Computed values

We ran rev-vdW-DF2 on SiF<sub>2</sub>CH<sub>3</sub>* on Si-terminated t-MoSi<sub>2</sub>(112) and found that its minimum Si-Si bond length between adsorbate and surface is 2.35 Å, its internal C-H bond length of the adsorbate is 1.10 Å, its internal C-Si bond length of the adsorbate is 1.86 Å and its internal Si-F bond length of the adsorbate is 1.61 Å.
When SiH<sub>2</sub>Cl* on TiSi<sub>2</sub>(131) (C54 phase, Si/Ti termination, cell with a < b < c) is calculated with rev-vdW-DF2, the minimum Si-Si bond length between adsorbate and surface is 2.48 Å, the minimum bond length from adsorbed-species silicon to surface titanium is 2.72 Å, the minimum bond length from adsorbed-species hydrogen to surface titanium is 1.92 Å, the length of the longest Si-H bond within the adsorbed species is 1.65 Å and the internal Si-Cl bond length of the adsorbate is 2.12 Å.